DFT results

- NaAgP4Bi2Se12 in P1, no. 1: PET-OMat-S (machine-learned potential) (remark: doubtful: the cell and its end members may not have kept one structure) enthalpy of mixing ΔH_mix from the P21 end members NaP2BiSe6 and AgP2BiSe6 1.361 meV/atom